Calculated properties

polar orthorhombic hafnium dioxide (Pca21), Si-C pair (Si_{Hf}–C_{O}), charge -1, spin 1/2, on the O site with 4 Hf at a mean 2.18 Å, about C1 symmetry, nucleus: O with 4 Hf at 2.11 to 2.29 Å, 2.75 Å from the atom with the most spin; PBEsol on HSE06 geometries (remark: this charge is never the stable one; the electron may be partly the host's own; the sign means little, as η is near 1); nuclear quadrupole coupling constant of ¹⁷O -0.96 MHz